DFT results

Formula, System, Functional, Remark, Stretched Rh-O bond length in the TS geometry (bond breaking) [Å], Transition-state C–O distance for the bond being formed [Å], "Rigid-slab imaginary frequency at the first-order saddle point, given as a positive number [cm^-1]", "q_ads(TS), net Bader charge [e]", Change in forward activation energy on including zero-point energy [eV]
reaction Rh(acac)(CO)2* + O* → Rh(CO)2* + CH3C(O)2CHC(CH3)O* on Rh(111), acac: acetylacetonate, rev-vdW-DF2, "the saddle is only one stage's, and another may be higher; DFT didn't follow the whole path", 2.07, 1.72, 327, -0.97, -0.03